Simulation summary

| Crystal | Symmetry | System | Functional | Remark | Result |
|---|---|---|---|---|---|
| amorphous InZnO_x (In/Zn = 1/5) | - | O atom (of a hydroxyl; neighbours Zn at 1.91 Å (which has 4 O), Zn at 1.94 Å (4 O), Zn at 2.13 Å (5 O); H at 0.994 Å; 0.99 Å from the defect) at interstitial H (charge -1; as a hydroxyl; nearest metals Zn at 2.0 Å, Zn at 2.3 Å, Zn at 2.5 Å, Zn at 2.5 Å and Zn at 2.8 Å) | LAK on r²SCAN geometries | such values missed their lab check; a learned potential made the glass; it may ionize in a larger cell; metals trap two of the electrons, and in HSE06 such forms are almost never as stable as charge +1; the sign means little, as η is near 1 | ¹⁷O quadrupole coupling C_Q (eQV_zz/h) -4.79 MHz; electric field gradient asymmetry parameter 0.80 |
| zinc-blende gallium arsenide | F-43m, no. 216 | O_As–Si_As center, most stable geometry for each charge state | r²SCAN | - | lowest eigenvalue of the elastic dipole tensor in charge state 0 (positive for lattice expansion) -10.6 eV; median of the three elastic dipole tensor eigenvalues for the defect with charge 0 (positive when the crystal tends to expand) -10.6 eV; P1 in the 0 charge state (elastic dipole principal values ordered P1 ≥ P2 ≥ P3, positive for dilatation of the crystal) -0.6 eV |
| gallium nitride | P63mc, no. 186 | recoiling N atom, wurtzite phase, primary knock-on atom with 4 Ga nearest neighbors, 192-atom simulation cell, T = 0 K, initial velocity along [-1 0.57 0.43 0.55], 33° from the vector to a nearest neighbor, aimed 1.1 Å wide of the Ga atom 1.6 Å ahead, one 17.2 eV recoil event | r²SCAN | not checked against measurements | stored energy of the relaxed damage 8.21 eV |
| AlN(10-10) surface with one OH on every surface Al atom and one H on every surface N atom | - | etch step *Al + *OH + HCl(g) + H2O(g) → *Al-Cl + H2O(g) + H2O(g) (HCl turning OH into H2O, with H2O as the proton's relay), lateral cell size: 0.93 nm² | RPBE//r²SCAN+rVV10 | not checked against measurements; the surface is metastable, as it has a lower form | total binding energy of the two coadsorbed reactants relative to the free molecules and surface (negative if bound) -0.21 eV; reaction energy from separated reactants to separated products -0.09 eV; ΔE (separated reactants → adsorbed products) -0.29 eV; ΔE_des for removal of both gas-phase products 0.20 eV |
| amorphous HfO2 on amorphous InGa3Zn2O8 | - | Hf atom (bonded to 8 O at 2.00 to 2.60 Å; 3.4 Å from the defect's centre; 3.0 Å into the amorphous HfO2 from the interface) at an O vacancy with added N (charge +5; 0.3 Å into the amorphous HfO2 from the interface) in a stack | HSE06 | one small model of the interface; includes a wider rearrangement of the stack; atoms move off their sites | IAO partial charge on Hf in the ground state 1.55 e |
| the gas-phase dissociative electron attachment e⁻ + Co(CF3)(CO)3 → Co(CF3)(CO)2⁻ + CO | - | - | ωB97M-V//ωB97X-D3(BJ) | not checked against measurements; the double hybrid and the other functionals disagree; a ground state's spin is unsure | thermodynamic energy threshold E_thr at 0 K -0.98 eV |
| hydroxylated hexagonal La2O3(0001) (10.0 OH/nm²) | - | surface O atom (bonded to H and 2 La; accepting an H bond from O, donating an H bond to Cl; level with the adsorbate-free surface's top heavy atom) beside reacted SiHCl3 (split into Cl2HSi (on O) and Cl (on La)), 0.83 nm⁻² coverage | r²SCAN on r²SCAN+rVV10 geometries | one of several forms of this termination; the surface is metastable, as it has a lower form; other products may be lower | Bader charge on O in the ground state -1.35 e |
| B on Si's site with added H near the interface of pseudomorphic Si0.75Ge0.25 on Si(001) | - | at a depth of 0.7 Å in the Si0.75Ge0.25 from interface 1 | HSE06 | one site in one model; not checked against measurements | Eb,H (positive if bound) w.r.t. interstitial H 8.3 Å into Si0.75Ge0.25 at EF = EV(Si0.75Ge0.25) 0.88 eV; H binding energy, interstitial reference 8.3 Å into the Si0.75Ge0.25 (positive = bound), EF at the Si0.75Ge0.25 midgap 0.88 eV; H binding energy, interstitial reference 8.3 Å into the Si0.75Ge0.25 (positive = bound), n-type limit with EF at the Si0.75Ge0.25 CBM -0.03 eV |
| niobium nitride | P-6m2, no. 187 | zinc diffusion by exchange with a vacancy, substitutional on the Nb site, paired with a Nb vacancy, chemical potentials limited by the elemental phases or spontaneous vacancy formation, competing compounds neglected | RPBE on r²SCAN geometries | the same calculation in r2SCAN missed its lab check; diffusion in real samples may be far faster | activation energy for diffusion including vacancy formation in the niobium-rich limit 4.80 eV; activation energy for diffusion including vacancy formation in the nitrogen-rich limit 2.89 eV |
| gaseous LaH(iPr)2⁺ | - | doublet, cation of: hydridodiisopropyllanthanum | ωB97X-D3(BJ) | - | lowest Hirshfeld spin population on one isopropyl ligand 0.02; highest Hirshfeld spin population on one isopropyl ligand 0.86 |
| amorphous SiO2 surface model (OH coverage = 4.1 nm⁻²) | - | band of the antisymmetric C-H stretch of CH3 bonded to N (the lower in wavenumber of 2 such; 2 modes per cell) at the reacting site before the step (O)2Hf(NEtMe)2* + H2O → (O)2Hf(NEtMe)(OH)* + HNEtMe (earlier: Hf(NEtMe)4 binds at O-H and loses NEtMe as HNEtMe, then the grafted group loses NEtMe as HNEtMe to another O-H), slab model with a cell area of 1.5 nm² | rev-vdW-DF2 | not checked against measurements; one small patch, and a learned potential made the glass | IIR per cell (E ⊥ surface) 6.8 km/mol |
| cubic yttria | Ia-3, no. 206 | Al_Y–N_O center, q = 0, S = 1/2, 6-fold coordinated Y site with a mean O–Y distance of 2.28 Å, approximate C1 symmetry | PBEsol on HSE06 geometries | - | spin population summed over all Al atoms -0.01 electrons; spin population summed over all N atoms 0.80 electrons; spin population summed over all O atoms 0.18 electrons; spin population summed over all Y atoms 0.02 electrons |